DFT results

compound, system, method, remark, equilibrium charge state for any Fermi level position in the Ge gap [e]
H_i close to the Ge(001)–Al2O3 boundary, "0.2 Å into the Ge from interface 1, the upper (001) face of Ge against Al2O3, bonded to 1 O at charge +1, bonded to 1 Ge at charge -1", r²SCAN, one site in one model; shallow levels aren't counted; its depth differs with its charge, 1
a regular Ge-Ge bond with added 2 F near the interface of nitrided GeO2 on Ge(001), 1.1 Å into the Ge from interface 2, HSE, one site in one model; shallow levels aren't counted, 0.00
a Si vacancy near the interface of pseudomorphic Ge on Si(001), "7.5 Å into the Si from interface 1, at a site bonded to 4 Si", HSE, one site in one model; shallow levels aren't counted, -2
an O vacancy near the interface of HfO2 on Ge(001), "1.1 Å into the amorphous HfO2 from interface 2, the lower (001) face of Ge against HfO2, at a site bonded to 1 Ge + 1 Hf", HSE, one site in one model; shallow levels aren't counted; includes a wider rearrangement of the stack; a nearby site is lower; a lower state of another sort isn't counted, 0.00